Computed values

Formula	Functional	Remark	Electron Schottky barrier [eV]	Hole Schottky barrier [eV]	measured
Cu/CdSe (10-10)	r²SCAN with HSE06 band edges	this method failed a lab check: a barrier's change between two contacts on one III–V crystal; this method failed a lab check: a barrier's change between two nitrides or other such compounds on Si or Ge	-0.0121	1.43	Cu on CdSe: Schottky barrier for electrons = 0.33 eV (300 K, vacuum cleaved, photoresponse)